First-principles data

According to DFT-PBEsol, Pb3Zn2S5 in No. 12 has an E_f of -0.50 eV per atom.

According to mBEEF, Sc5Al3 in No. 123 has a D(E) averaged from about 0.4 eV below to about 0.4 eV above EF of 0.825 states/eV per atom.

At the r²SCAN+rVV10 level, a 2D sheet of RhPoBr in No. 12 (3-layer) shows an electron affinity of 4.13 eV.

At the DFT-r2SCAN level, neutral cesium on the potassium site in CsK2Au3Sb2 in No. 166 (32-atom host supercell) shows an average outward displacement of the defect's nearest neighbors of 0.061 Å and a largest displacement magnitude among host-lattice atoms of 0.138 Å.